formula; symmetry; case; functional; remark; result
Ba3Pt3Sr; R-3; neutral strontium self-interstitial, 28-atom cell, from the pure elements; PET-MAD-S 1.6 (machine-learned potential); -; ΔEf -0.8 eV
double perovskite IrLa2NaO6; -; -; r²SCAN+D3(BJ); -; largest single-site spin moment (m_max) 0.967 μB
(100) CrF8Mn2Sr surface; Cmmm; 10.5 Å film; r2SCAN; not the ground state; E_surf 0.4 J/m2
CoIr2Mo; Ama2; -; HSE06; -; calculated band gap 0.0 eV
CMgSc2Sn; P2/m; -; r2SCAN; -; electronic density of states near the Fermi level (within about 0.4 eV) 0.152 states/eV per atom
(11-20) Pt2SiSr surface; P6222; 10.3 Å film; r²SCAN+SOC; -; vacuum work function 3.7 eV
(001) MgRu6V5 surface; Immm; 18.9 Å film; HSE12s; -; electronic density of states near the Fermi level (within about 0.2 eV) 0.678 states/eV per atom
Ir2ZnGa; Fm-3m; neutral Ir vacancy, 32-atom cell, from the pure elements; MS-B86bl; doubtful: it includes the strain energy of another functional's geometry; ΔEf 0.9 eV
trisilver tetroxide; -; (010)-oriented film, about 9 Å thick; LDA; -; vacuum work function 6.5 eV
RuPt4Pd3; I4/mmm; -; PBEsol; -; electronic density of states near the Fermi level (within about 0.4 eV) 1.437 states/eV per atom
(101) MgRh5Zr4 surface; P4/mmm; 12.7 Å film; r²SCAN+rVV10; -; E_surf 2.4 J/m2
AgBiSe3Sr; P21/m; tin substitutional on bismuth, 1 in 4; HISS; -; "calculated maximum gap around the Fermi energy 0.705 eV; calculated ε(lowest unoccupied) − ε(highest occupied) 0.443 eV; total magnetic moment per cell 1 μB; largest single-site spin moment (m_max) 0.209 μB"
Mg15Mn; P-6m2; -; HISS; -; "electronic density of states near the Fermi level (within about 0.4 eV) 0.322 states/eV per atom; spin polarization near the Fermi level -4.53 %; largest single-site spin moment (m_max) 4.734 μB"
NbV5W4; P4/mmm; -; MACE-MPA-0 (machine-learned potential); -; "elastic stiffness constant C44 31.65 GPa; VRH Poisson's ratio 0.398; longitudinal sound speed in the polycrystalline material 5.156 km s⁻¹; polycrystalline shear wave velocity 2.119 km s⁻¹; θD from the mean sound velocity 290.0 K"
Ta3Mo; P4/nmm; neutral Mo vacancy, 32-atom cell, Ta-rich; r²SCAN+SOC; -; ΔEf 2.7 eV
Bi2CaP2Pt7; I4/mmm; neutral vacant phosphorus site, 24-atom cell; r2SCAN; -; "average outward breathing displacement of the defect's nearest neighbours -0.356 Å; max. displacement of host atoms 0.996 Å"
Ca3Pd2; R-3; lanthanum substitutional on calcium (14-fold site), 1 in 18; HSE06; -; substitutional energy -0.2 eV
(100) Cu3Pt surface; I4/mmm; 7.4 Å film; HSE06; -; electronic density of states near the Fermi level (within about 0.2 eV) 0.193 states/eV per atom
Pt3Sb2; Ibam; (010) surface, 11.0 Å film; r2SCAN; -; electronic density of states near the Fermi level (within about 0.2 eV) 0.430 states/eV per atom
PtSbSe; Pmn21; -; HSE06; -; calculated band gap 0.0 eV
BaBiP2Pd4; P4/mmm; -; r2SCAN; -; electronic density of states near the Fermi level (within about 0.4 eV) 0.583 states/eV per atom
D024 Pd3Ti; P63/mmc; gold substitutional on palladium (site 1 of 2), 1 in 36; TM; -; electronic density of states near the Fermi level (within about 0.4 eV) 0.531 states/eV per atom
(100) CuIr2Ta surface; I4/mmm; 7.9 Å film; HSE06; doubtful: it includes the strain energy of another functional's geometry; E_surf 3.0 J/m2
PdSiTi; Pnma; platinum substitutional on palladium, 1 in 8; AM05; doubtful: it includes the strain energy of another functional's geometry; substitutional energy -0.5 eV